First-principles data

monoclinic C₅H₄N₂S₂ (P2₁/m, no. 11); rVV10; V/N: 11.8 Å³ per atom
tetragonal Hf₂Ti₂IrCu (P4/mmm, no. 123), -3.6% isotropic strain within the (001) plane; r2SCAN; V/N: 16.4 Å³ per atom